Simulation summary

Calculations on orthorhombic SnCuAsS4 (space group Imma) with DFT (r2SCAN) yield an energy offset between the first and second valence bands of 0.14 eV. Calculations on tetragonal Ir4Th2LiSi3 (space group P-4m2) with DFT (r2SCAN) yield a plasma energy of 3.17 eV, a root-mean-square Fermi velocity of 3.36 ×10⁵ m/s, a product of electrical resistivity ρ and carrier mean free path λ of 18.3 ×10⁻¹⁶ Ω m², a minimum plasma frequency of 2.82 eV, a plasma frequency along the direction where it is highest of 3.33 eV and a best-axis ρλ of 16.9 ×10⁻¹⁶ Ω m². Calculations on monoclinic MoCrSr2O6 (space group P21/c) with r²SCAN+U yield an energy above the hull (EAH) of 0.0 meV per atom and a density of 5.77 g cm⁻³. Calculations on tetragonal Ru5NbY2Si2 (space group P4/mbm) with DFT (r2SCAN) yield a ΔH_f of -0.7 eV per atom.